Simulation summary

InSbO$_4$ (indium antimonate) (P2$_1$/c) was studied in r²SCAN, where its G equals 90.7 GPa, its tensile modulus equals 235 GPa, its Poisson's ratio ν equals 0.29, its crystal density equals 6.81 g/cc, its bulk modulus (K) equals 185 GPa and its A^U equals 1.6. Experimentally, InSbO4 (tetragonal, P42/mnm) has a density of 6.89 g/cm³ (calculated from lattice parameters).
Ti6PdAs2 (P-62m) was studied in r²SCAN, where its G equals 74.4 GPa, its tensile modulus equals 191 GPa, its Poisson's ratio ν equals 0.28, its crystal density equals 6.18 g/cc, its bulk modulus (K) equals 145 GPa and its A^U equals 0.20.
Within r²SCAN, SrAu2O4 (I41/a) is found to have a G of 45.1 GPa, a tensile modulus of 119 GPa, a Poisson's ratio ν of 0.32, a crystal density of 9.22 g/cc, a bulk modulus (K) of 105 GPa and an A^U of 0.99.
Within r²SCAN, PtPd$_2$Mg$_8$ (Immm) is found to have a G of 32.4 GPa, a tensile modulus of 84.4 GPa, a Poisson's ratio ν of 0.30, a crystal density of 4.98 g/cc, a bulk modulus (K) of 71.2 GPa and an A^U of 1.2.
Within r²SCAN, Zn$_3$PdRh$_2$ (Cmmm) is found to have a G of 75.5 GPa, a tensile modulus of 199 GPa, a Poisson's ratio ν of 0.32, a crystal density of 10.4 g/cc, a bulk modulus (K) of 184 GPa and an A^U of 0.77.
Within r²SCAN, PdNb$_3$Ti$_2$ (P$\bar{1}$) is found to have a G of 47.1 GPa, a tensile modulus of 128 GPa, a Poisson's ratio ν of 0.36, a crystal density of 7.85 g/cc, a bulk modulus (K) of 151 GPa and an A^U of 0.06.
Within r²SCAN, Sc4MnZn3 (P4/mmm) is found to have a G of 45.6 GPa, a tensile modulus of 114 GPa, a Poisson's ratio ν of 0.25, a crystal density of 4.78 g/cc, a bulk modulus (K) of 76.9 GPa and an A^U of 1.2.
Pt$_4$Rh$_3$ (Immm) was studied in r²SCAN, where its G equals 99.7 GPa, its tensile modulus equals 262 GPa, its Poisson's ratio ν equals 0.31, its crystal density equals 17.6 g/cc, its bulk modulus (K) equals 232 GPa and its A^U equals 0.42.
Within r2SCAN+U, Ca$_2$FeAlO$_5$ (tetracalcium aluminoferrite) (Ima2) is found to have a G of 73.8 GPa, a tensile modulus of 189 GPa, a Poisson's ratio ν of 0.28, a crystal density of 3.73 g/cc, a bulk modulus (K) of 141 GPa and an A^U of 0.08. As measured, it has a Young's modulus of 125 GPa and a density of 3.76 g/cm³ (brownmillerite, given as specific gravity).
Ga$_3$RhLa$_2$ (Cm) was studied in r²SCAN, where its G equals 23.4 GPa, its tensile modulus equals 63.3 GPa, its Poisson's ratio ν equals 0.35, its crystal density equals 7.27 g/cc, its bulk modulus (K) equals 69.6 GPa and its A^U equals 1.7.
In$_5$TiZr$_6$ (P2/m) was studied in r²SCAN, where its G equals 44.5 GPa, its tensile modulus equals 116 GPa, its Poisson's ratio ν equals 0.31, its crystal density equals 7.42 g/cc, its bulk modulus (K) equals 100 GPa and its A^U equals 1.4.
Within r²SCAN, AlTa$_6$Sb (Pm$\bar{3}$) is found to have a G of 52.0 GPa, a tensile modulus of 143 GPa, a Poisson's ratio ν of 0.38, a crystal density of 14.3 g/cc, a bulk modulus (K) of 193 GPa and an A^U of 0.57.
Within r²SCAN, NiMoSrP$_2$ (I$\bar{4}$m2) is found to have a G of 42.6 GPa, a tensile modulus of 110 GPa, a Poisson's ratio ν of 0.29, a crystal density of 5.44 g/cc, a bulk modulus (K) of 82.8 GPa and an A^U of 1.3.
Within r2SCAN+rVV10, PF5 (I4/m) is found to have a G of 18.9 GPa, a tensile modulus of 45.8 GPa, a Poisson's ratio ν of 0.21, a crystal density of 3.11 g/cc, a bulk modulus (K) of 16.1 GPa and an A^U of 8.2.
InAuHf$_4$N$_2$ (P$\bar{6}$m2) was studied in r²SCAN, where its G equals 96.6 GPa, its tensile modulus equals 244 GPa, its Poisson's ratio ν equals 0.26, its crystal density equals 13.4 g/cc, its bulk modulus (K) equals 171 GPa and its A^U equals 0.02.
Within r²SCAN, D019 Ir$_3$W (P6$_3$/mmc) is found to have a G of 209 GPa, a tensile modulus of 531 GPa, a Poisson's ratio ν of 0.27, a crystal density of 21.9 g/cc, a bulk modulus (K) of 382 GPa and an A^U of 0.09.